Computed values

1. NaPaBr6 in #12: r2SCAN+rVV10 occupation n_6d per Pa atom 2.6, occupation n_5f per Pa atom 1.6, Pa 5f-band center vs. VBM (occupied states) -0.94 eV, occupation n_4p per Br atom 5.2, Br 4p-band center vs. VBM (occupied states) -1.24 eV
2. TiNb2Pd8 in C2/m: DFT (r2SCAN) partial DOS of Ti 3d states at EF per eV and Ti atom 0.90, partial DOS of Nb 4d states at EF per eV and Nb atom 1.11, partial DOS of Pd 4d states at EF per eV and Pd atom 0.24
3. Sr2CdBr6 in #147: r2SCAN+rVV10 shifted to the HSE06 gap energy at which direct absorption first reaches 1 per micrometre 4.08 eV, computed absorption onset relative to the band gap 0.19 eV, energy at which direct absorption first reaches 10 per micrometre 4.50 eV, linear absorption coefficient (direct transitions, 589 nm) 0.00 per μm, η_max of an ideal 0.5 μm thick solar cell (direct transitions only) 0.0 %
4. Pd2ZrSi in #63: DFT (r2SCAN) C44 64.9 GPa, C55 96.2 GPa, C66 63.9 GPa
5. ScPdZn11 in #12: DFT (r2SCAN) hyperbolic bandwidth 0.00 eV, interband ε2 averaged over 800–2500 nm 47
6. AcIrBeN in P4/nmm: DFT (r2SCAN) ρ × λ (worst axis) 293 ×10⁻¹⁶ Ω m²
7. YNiAl2 in #65: DFT (r2SCAN) real permittivity ε′ at 633 nm -4.1, ε2 at 633 nm 11
8. Sc6PdP2Se3 in #12: DFT (r2SCAN) dNN(Sc–P) 2.61 Å, dNN(Sc–Pd) 2.67 Å, dNN(Sc–Se) 2.71 Å
9. Ba2Ga2Al3 in #12: DFT (r2SCAN) average Bader charge of Ba 1.18 e, average Bader charge of Ga -1.29 e, average Bader charge of Al 0.07 e
10. Rb3Pu3VS8 in #166: r2SCAN+rVV10 DOS at the Fermi level (SOC included) 0.68 per eV per atom
11. FeNiPt3 in #15: DFT (r2SCAN) plasma frequency ωp 4.87 eV, RMS Fermi velocity 3.99 ×10⁵ m/s, ρ0 × λ 11.5 ×10⁻¹⁶ Ω m², plasma frequency along the direction where it is lowest 4.16 eV, highest plasma frequency ωp in any direction 5.54 eV, resistivity scaling figure of merit ρλ for the best axis 9.04 ×10⁻¹⁶ Ω m²
12. MgHfZr2 in #123: DFT (r2SCAN) real permittivity ε′ at 633 nm -5.3, ε2 at 633 nm 23
13. KWCl6 in C2/c: r2SCAN+U+rVV10 E_f -1.32 eV/atom; vs measured: KWCl6 (phase not stated): formation enthalpy = -996 kJ/mol, or -1.29 eV/atom (single crystal)
14. TiPdPt in #62: DFT (r2SCAN) imaginary part of the interband dielectric function at 3 eV 24, imaginary part of the interband dielectric function at 5 eV 9.4
15. KTl2Sc3F12 in #166: r2SCAN + SOC hole-band spin splitting 0.00 meV, valence-band spin-splitting strength αv 0.00 eV Å, SOC-induced conduction-band spin splitting 0.00 meV, spin-splitting parameter α of the conduction band 0.00 eV Å
16. Ti2I3Cl3 in #38: hybrid DFT (HSE06) largest sphere-integrated Ti moment magnitude 0.76 μB
17. Ti3PtC in Cmcm: DFT (r2SCAN) volume per atom 14.1 Å^3/atom
18. ScMg4Zn5 in #123: DFT (r2SCAN) average Bader volume per Sc atom 12.5 Å³, average Bader volume per Mg atom 6.4 Å³, average Bader volume per Zn atom 27.4 Å³
19. La2Ni4IrGe3 in P-4m2: DFT (r2SCAN) occupation n_5d per Ir atom 8.0, centroid of the occupied Ir 5d PDOS (EF = 0) -2.88 eV, occupation n_4s per Ge atom 1.4, centroid of the occupied Ge 4s PDOS (EF = 0) -9.08 eV, occupation n_4p per Ge atom 3.1, centroid of the occupied Ge 4p PDOS (EF = 0) -3.31 eV
20. HgZnO2 in #122: DFT (r2SCAN) imaginary part of the interband dielectric function at 3 eV 2.6, imaginary part of the interband dielectric function at 5 eV 1.4
21. C4H3NO4S4 in P21/c: r2SCAN+rVV10 electron effective mass 3.10 m_e
22. Co2(AsO4)(OH) in #58: r2SCAN+U C11 103 GPa, C12 64.2 GPa, C13 69.1 GPa, C22 171 GPa, C23 70.9 GPa, C33 160 GPa
23. BaAgCmTe3 in Cmcm: r2SCAN+rVV10 energy above hull (E_hull) 0.0 meV/atom, atomisation energy per atom 4.28 eV/atom, theoretical density 7.40 g/cc, total magnetic moment 0.00 μB per formula unit, formation enthalpy with spin-orbit coupling -1.426 eV/atom
24. C11H18N2O2 in #2: r2SCAN+rVV10 average Bader charge of C 0.34 e, average Bader charge of H 0.07 e, average Bader charge of O -1.25 e, average Bader charge of N -1.32 e